DFT results

A H interstitial defect in Ga₃RuLu (Pm-3m) was studied in DFT (r2SCAN), where its binding energy of one added H atom equals -0.34 eV, its volume that one added H atom takes up equals 3.1 Å³ and its change of the cell's net moment with one H atom added equals 0.00 μB.
A H interstitial defect in Al₄TbCa (F-43m) was studied in BEEF-vdW (remark: 4f moments left out), where its binding energy of one added H atom equals -0.22 eV, its volume that one added H atom takes up equals 3.2 Å³ and its change of the cell's net moment with one H atom added equals 0.00 μB.